Within r²SCAN, Ti₅Ir (Cmmm, no. 65) is found to have a density of 7.378 g/cm³, an average nearest-neighbor distance ⟨dNN⟩ of 2.688 Å, a lattice constant a of 4.495 Å, a b-axis length of 13.97 Å, a unit-cell parameter c of 3.093 Å and an Ir-site bond length averaged over the 8 nearest neighbours of 2.681 Å.

MgTaN₂ (R-3m, no. 166) was studied in r²SCAN, where its density equals 9.339 g/cm³, its average nearest-neighbor distance ⟨dNN⟩ equals 2.172 Å, its lattice constant a equals 3.044 Å, its unit-cell parameter c equals 15.51 Å and its Mg-site bond length averaged over the 6 nearest neighbours equals 2.201 Å.

ScNi₄Pb (Cmmm, no. 65) was studied in r²SCAN, where its density equals 9.126 g/cm³, its average nearest-neighbor distance ⟨dNN⟩ equals 2.487 Å, its lattice constant a equals 4.873 Å, its b-axis length equals 8.867 Å, its unit-cell parameter c equals 4.101 Å and its Pb-site bond length averaged over the 8 nearest neighbours equals 2.615 Å.

Within GGA-PBEsol, FeGeN₂ (P6₃/mmc, no. 194) is found to have a density of 6.485 g/cm³, an average nearest-neighbor distance ⟨dNN⟩ of 1.916 Å, a lattice constant a of 2.805 Å, a unit-cell parameter c of 11.76 Å and a Fe-site bond length averaged over the 6 nearest neighbours of 1.916 Å.

Within r²SCAN+D3(BJ), La4AsPI4 (C2/m) is found to have a density of 5.401 g/cm³, an average nearest-neighbor distance ⟨dNN⟩ of 3.103 Å, a lattice constant a of 23.14 Å, a b-axis length of 4.357 Å, a unit-cell parameter c of 7.541 Å and an angle between the a and c axes of the conventional cell of 109.0 deg.

Within r²SCAN, TiMo₂AlN₄ (P3m1, no. 156) is found to have a density of 5.770 g/cm³, an average nearest-neighbor distance ⟨dNN⟩ of 1.905 Å, a lattice constant a of 3.103 Å, a unit-cell parameter c of 11.14 Å and a Ti-site bond length averaged over the 4 nearest neighbours of 1.916 Å.

Fr₂NaTlF₆ (Fm-3m, no. 225) was studied in HSE, where its density equals 6.741 g/cm³, its average nearest-neighbor distance ⟨dNN⟩ equals 2.417 Å, its lattice constant a equals 9.189 Å and its Tl-site bond length averaged over the 6 nearest neighbours equals 2.178 Å.

YClIBr (C2, no. 5) was studied in HSE06+D3, where its density equals 3.519 g/cm³, its average nearest-neighbor distance ⟨dNN⟩ equals 2.774 Å, its lattice constant a equals 7.343 Å, its b-axis length equals 12.21 Å, its unit-cell parameter c equals 7.229 Å and its angle between the a and c axes of the conventional cell equals 105.4 deg.

Fr₃Cs₂HBr₄ (C2/m, no. 12) was studied in r²SCAN, where its density equals 4.341 g/cm³, its average nearest-neighbor distance ⟨dNN⟩ equals 3.504 Å, its lattice constant a equals 16.18 Å, its b-axis length equals 7.305 Å, its unit-cell parameter c equals 11.45 Å and its angle between the a and c axes of the conventional cell equals 134.8 deg.

Within r²SCAN, Al₃P₂As (P6₃mc, no. 186) is found to have a density of 2.829 g/cm³, an average nearest-neighbor distance ⟨dNN⟩ of 2.389 Å, a lattice constant a of 3.912 Å, a unit-cell parameter c of 19.30 Å and an Al-site bond length averaged over the 4 nearest neighbours of 2.401 Å.

Within r²SCAN, V4FeW3 (Im-3m) is found to have a density of 12.22 g/cm³, an average nearest-neighbor distance ⟨dNN⟩ of 2.615 Å, a lattice constant a of 6.040 Å, an average distance from W to its 8 nearest neighbors of 2.615 Å and an average distance from Fe to its 8 nearest neighbors of 2.615 Å.

Within GGA-PBEsol, HgYOSe (C2) is found to have a density of 7.749 g/cm³, an average nearest-neighbor distance ⟨dNN⟩ of 2.360 Å, a lattice constant a of 5.471 Å, a b-axis length of 5.396 Å, a unit-cell parameter c of 11.45 Å and an angle between the a and c axes of the conventional cell of 102.7 deg.

Within r²SCAN+rVV10, Fe2BiNbO6 (R3) is found to have a density of 7.121 g/cm³, an average nearest-neighbor distance ⟨dNN⟩ of 2.029 Å, a lattice constant a of 5.526 Å, a unit-cell parameter c of 13.48 Å and a Fe-site bond length averaged over the 3 nearest neighbours of 2.076 Å.

HfAuNiCu (Pmmm) was studied in r²SCAN, where its density equals 13.66 g/cm³, its average nearest-neighbor distance ⟨dNN⟩ equals 2.659 Å, its lattice constant a equals 3.706 Å, its b-axis length equals 3.815 Å, its unit-cell parameter c equals 4.280 Å and its Au-site bond length averaged over the 12 nearest neighbours equals 2.785 Å.

Within r²SCAN, LiBa2CuAs2 (P-6m2) is found to have a density of 5.263 g/cm³, an average nearest-neighbor distance ⟨dNN⟩ of 2.859 Å, a lattice constant a of 4.462 Å, a unit-cell parameter c of 9.057 Å and an As-site bond length averaged over the 3 nearest neighbours of 2.576 Å.

Mg2Cd4ZnS7 (R3m) was studied in r²SCAN, where its density equals 3.938 g/cm³, its average nearest-neighbor distance ⟨dNN⟩ equals 2.458 Å, its lattice constant a equals 4.058 Å, its unit-cell parameter c equals 69.91 Å and its S-site bond length averaged over the 4 nearest neighbours equals 2.491 Å.

Within r²SCAN, Ti₃Ru₄Ir (R-3m, no. 166) is found to have a density of 10.72 g/cm³, an average nearest-neighbor distance ⟨dNN⟩ of 2.557 Å, a lattice constant a of 4.293 Å, a unit-cell parameter c of 21.54 Å and an Ir-site bond length averaged over the 8 nearest neighbours of 2.715 Å.

MgCu₂HfTe₄ (I-42m, no. 121) was studied in r²SCAN, where its density equals 5.836 g/cm³, its average nearest-neighbor distance ⟨dNN⟩ equals 2.650 Å, its lattice constant a equals 6.232 Å, its unit-cell parameter c equals 12.31 Å and its Hf-site bond length averaged over the 4 nearest neighbours equals 2.743 Å.

MgHfN2 (I41/amd) was studied in r²SCAN, where its density equals 8.662 g/cm³, its average nearest-neighbor distance ⟨dNN⟩ equals 2.190 Å, its lattice constant a equals 4.406 Å, its unit-cell parameter c equals 9.118 Å and its minimum pair distance r_min around Mg sites equals 2.205 Å.

Within r²SCAN, RbLiZnF₆ (P312, no. 149) is found to have a density of 3.253 g/cm³, an average nearest-neighbor distance ⟨dNN⟩ of 1.995 Å, a lattice constant a of 5.128 Å, a unit-cell parameter c of 6.093 Å and a Zn-site bond length averaged over the 6 nearest neighbours of 1.885 Å.

CaTa2O6 (P4/mmm) was studied in GGA-PBEsol, where its density equals 6.844 g/cm³, its average nearest-neighbor distance ⟨dNN⟩ equals 2.035 Å, its lattice constant a equals 3.913 Å, its unit-cell parameter c equals 7.890 Å and its Ca-site bond length averaged over the 12 nearest neighbours equals 2.687 Å.

Within r²SCAN, HfTaNbAu (I4/mmm, no. 139) is found to have a density of 14.54 g/cm³, an average nearest-neighbor distance ⟨dNN⟩ of 2.873 Å, a lattice constant a of 4.805 Å, a unit-cell parameter c of 12.84 Å, an average distance from Ta to its 14 nearest neighbors of 3.082 Å and an average distance from Hf to its 14 nearest neighbors of 3.080 Å.

CuRh2 (P-3m1) was studied in r²SCAN, where its density equals 11.35 g/cm³, its average nearest-neighbor distance ⟨dNN⟩ equals 2.620 Å, its lattice constant a equals 2.663 Å, its unit-cell parameter c equals 6.419 Å and its Cu-site bond length averaged over the 12 nearest neighbours equals 2.641 Å.

Within HSE, Cs₂MgPbSe₄ (I-42m, no. 121) is found to have a density of 4.888 g/cm³, an average nearest-neighbor distance ⟨dNN⟩ of 2.874 Å, a lattice constant a of 8.780 Å, a unit-cell parameter c of 7.169 Å and a Se-site bond length averaged over the 2 nearest neighbours of 2.642 Å.

Within GGA-PBEsol, VMo₅Ni₂ (P-4m2, no. 115) is found to have a density of 9.745 g/cm³, an average nearest-neighbor distance ⟨dNN⟩ of 2.453 Å, a lattice constant a of 4.819 Å, a unit-cell parameter c of 4.756 Å, an average distance from V to its 14 nearest neighbors of 2.785 Å and an average distance from Mo to its 14 nearest neighbors of 2.789 Å.

Within r²SCAN, LaNi₂As₂ (P-3m1, no. 164) is found to have a density of 7.136 g/cm³, an average nearest-neighbor distance ⟨dNN⟩ of 2.444 Å, a lattice constant a of 3.977 Å, a unit-cell parameter c of 6.900 Å and a La-site bond length averaged over the 6 nearest neighbours of 3.048 Å.

Within r²SCAN, Hf2TiAg (P4/mmm) is found to have a density of 10.90 g/cm³, an average nearest-neighbor distance ⟨dNN⟩ of 2.981 Å, a lattice constant a of 3.096 Å, a unit-cell parameter c of 8.149 Å and a Ti-site bond length averaged over the 8 nearest neighbours of 2.972 Å.

Within r²SCAN, ZnCd₃P₈ (P1, no. 1) is found to have a density of 4.018 g/cm³, an average nearest-neighbor distance ⟨dNN⟩ of 2.283 Å, a lattice constant a of 5.156 Å, a b-axis length of 5.341 Å, a unit-cell parameter c of 9.762 Å and an average distance from Cd to its 4 nearest neighbors of 2.573 Å.

TiNbMoSi (P4mm) was studied in r²SCAN, where its density equals 7.017 g/cm³, its average nearest-neighbor distance ⟨dNN⟩ equals 2.728 Å, its lattice constant a equals 3.313 Å, its unit-cell parameter c equals 5.710 Å and its Si-site bond length averaged over the 14 nearest neighbours equals 2.912 Å.

LaCoSi (P4/nmm, no. 129) was studied in r²SCAN, where its density equals 6.189 g/cm³ and its average distance from La to its 8 nearest neighbors equals 3.049 Å.

PbBi2HfO6 (R3) was studied in HSE, where its density equals 9.234 g/cm³, its average nearest-neighbor distance ⟨dNN⟩ equals 2.157 Å, its lattice constant a equals 6.053 Å, its unit-cell parameter c equals 15.29 Å and its Hf-site bond length averaged over the 6 nearest neighbours equals 2.119 Å.

wurtzite-derived Mg₂SbN₃ (Cmc2₁, no. 36) was studied in r²SCAN, where its density equals 4.354 g/cm³, its average nearest-neighbor distance ⟨dNN⟩ equals 2.006 Å, its lattice constant a equals 10.26 Å, its b-axis length equals 5.897 Å, its unit-cell parameter c equals 5.357 Å and its Sb-site bond length averaged over the 4 nearest neighbours equals 1.997 Å.